First-principles data

Hf substituting for Al near the a-HfO2/a-Al2O3 interface, z = 2.1 Å into a-Al2O3 (z = 0 at interface 1), bonding neighbors: 5 O by HSE06 (remark: one site in one model) → net spin moment (charge state 0) 1 μB, length of the Hf atom's shortest bond, to O (charge state 0) 2.015 Å, intrinsic atomic orbital (IAO) charge of the Hf atom (charge state 0) 1.41 e, largest Hirshfeld spin of one atom, on Hf (charge state 0) 0.43 μB
amorphous In-Ga oxide (In:Ga = 2:1), In atom (bonded to 6 O; to 5 O without the defect; 2.56 Å from the defect) at interstitial H (charge -1; as a hydroxyl; nearest metals In at 2.5 Å, In at 2.6 Å, In at 2.7 Å, Ga at 2.8 Å and Ga at 3.1 Å) by HSE06 on r2SCAN geometries (remark: such values missed their lab check, which had only other elements; a learned potential made the glass; metals trap two of the electrons, and in HSE06 such forms are almost never as stable as charge +1; includes a lasting rearrangement of the glass; the sign means little, as η is near 1) → quadrupole coupling C_Q of ¹¹⁵In -324 MHz